bare TiN(100), tricarbonyl(cycloheptatriene)molybdenum adsorbed on a full inhibitor layer of butanal (bound by butanal → C4H7O* + ½ H2; 5.6 per nm²), 1.78 nm² cell, gas at 10 Pa by transition-state theory on optB88-vdW//r2SCAN+rVV10 (remark: not checked against measurements; its electronic state is in doubt; with estimated vibrations) → log₁₀ of the equilibrium fractional surface coverage of the undissociated molecule at 250 °C, reactions excluded -6.7
monoclinic (P21/c) Hf0.5Zr0.5O2 with Mn on 9.38% of the cation sites and compensating vacancies on 4.69% of the O sites, stress-free, one quasi-random Zr15Hf14Mn3O61 cell by r2SCAN+rVV10 → mean static dielectric constant at fixed strain 17.9, smallest principal value of ε_r^S (static) 15.8, intermediate principal static κ at fixed strain 18.7, greatest principal value of the static relative permittivity tensor at zero strain change 19.3
a-InGaZnO (In:Ga:Zn = 5:1:6), In atom (bonded to 7 O at 2.10 to 2.59 Å), defect-free, melt-quenched sample 2 by HSE06 on r2SCAN geometries (remark: such values missed their lab check, which had only other elements; a learned potential made the glass) → ¹¹⁵In quadrupolar coupling constant C_Q -194 MHz
gaseous ReOBr⁻, anion of: bromooxorhenium by ωB97M-V//ωB97X-D3(BJ) → spin multiplicity of the lowest electronic state 2
the gas-phase silylation SiHCl3 + SiH4 → SiH3SiHCl2 + HCl by transition-state theory with Eckart tunneling on r2SCAN-D4//ωB97X-D3(BJ) (remark: not checked against measurements) → log10 of the high-pressure-limit rate constant (cm³ molecule⁻¹ s⁻¹) at 100 °C -44.7, log10 of the high-pressure-limit rate constant (cm³ molecule⁻¹ s⁻¹) at 200 °C -37.9, log10 of the high-pressure-limit rate constant (cm³ molecule⁻¹ s⁻¹) at 300 °C -33.4, log10 of the high-pressure-limit rate constant (cm³ molecule⁻¹ s⁻¹) at 400 °C -30.2
HfZrO4 [Pc], La on Hf's site, polar orthorhombic phase, Hf and Zr in alternate (001) planes, charge +2, spin 3/2, about C1 symmetry, nucleus: O with 2 Zr at 2.09 to 2.34 Å, 1 Hf at 2.20 Å and 1 O at 2.25 Å, 2.78 Å from the atom with the most spin by r2SCAN on HSE06 geometries (remark: a lower, rearranged state exists; the defect's images may have set the spin's place; in a test radical the isotropic part was over 25% off the all-electron value) → isotropic ¹⁷O HFCC -25.3 MHz, oxygen-17 anisotropic hyperfine constant b, defined by A∥ = a + 2b -26.0 MHz
germanium-I, (P_{Ge} + N_{Ge}) complex, at the measured lattice, charge 0, C3v symmetry, local vibrational mode: the 2nd highest of 3, 2-fold degenerate by DFT (PBEsol) → harmonic wavenumber for a supercell of 64 lattice sites with single-k-point sampling 343 1/cm
gaseous TiI2, name: titanium diiodide by PBE0-D3(BJ)//ωB97X-D3(BJ) (remark: not checked against measurements; a ground state's spin is unsure; probably a little low, as the bonds to iodine come out too short) → vertical detachment energy of the anion 1.82 eV
thermal ALD of RuAl on Al-terminated RuAl(100) from Ru(EtCp)2, then AlH(CH3)2, doses: 10 Pa for 2 s then 100 Pa for 10 s, with 5 s purges by a mean-field microkinetic model on optB88-vdW//rev-vdW-DF2 (worse than guessing on published processes) (remark: this model missed its lab check; depends on steps whose barriers are unknown; the model has no sink for the precursor's carbon, so any that stays limits growth; no growth of RuAl, with solid C favoured; that may be false, as this functional puts deposition too far uphill) → net areal density of Al atoms added per cycle at 100 °C 0.00 atoms/nm², net areal density of Ru atoms added per cycle at 100 °C 0.00 atoms/nm²
bare Cu(111), reaction AlMe3 → AlMe2* + Me* (AlMe3 = trimethylaluminium) at a full inhibitor layer of butanethiol (bound by BuSH → C4H9S* + ½ H2; 6.1 per nm²), less one molecule per cell,, 1.48 nm² cell, gas at 10 Pa by transition-state theory on rev-vdW-DF2//r2SCAN+rVV10 (remark: not checked against measurements; from a constrained structure, not a true saddle; the top may be a constrained point on the way into the layer; with estimated vibrations) → log10 of the rate constant from the adsorbed state in s⁻¹ at 250 °C 7.9
amorphous In-Zn-O with In:Zn = 5:1, O atom (bonded to 2 In and 2 Zn at 1.95 to 2.30 Å), defect-free, melt-quenched sample 1 by r2SCAN meta-GGA (remark: such values missed their lab check; a learned potential made the glass) → C_Q (e²qQ/h) of ¹⁷O 1.30 MHz, quadrupole asymmetry parameter η 0.36
nickel monosilicide (NiSi) [Pnma], V_{Ni}^{0}, element-rich limits at μ_i = μ_i(pure element) or where a vacancy formation energy reaches zero, other compounds neglected by RPBE on r2SCAN geometries (remark: not checked against measurements) → defect formation energy (Ni-rich) 1.89 eV, defect formation energy (Si-rich) 0.97 eV